Calculated properties

| compound | case | method | remark | nuclear quadrupole coupling constant C_Q of ¹⁷O [MHz] |
|---|---|---|---|---|
| InGaZnO4 (amorphous, quench rate = 270 K/ps) | O atom (bonded to 2 In and 1 Ga; 3.01 Å from the defect) at interstitial H (charge +1; as a hydroxyl; nearest metals Zn at 2.6 Å, Ga at 2.7 Å, In at 2.7 Å, Zn at 2.7 Å and Zn at 2.8 Å) | LAK on r²SCAN geometries | such values missed their lab check; a learned potential made the glass | 5.21 |